Task: estimate the hybrid DFT (HSE06) result for Rb2AgBr7 (space group I4/mmm).
Answer: computed band gap 1.29 eV

Task: estimate the SCAN+rVV10 result for Ti2Rh4Ni2B (space group I4/mmm) (+2% uniaxial deformation along [110]).
Answer: density of states within about 0.2 eV of the Fermi level 0.648 states/eV per atom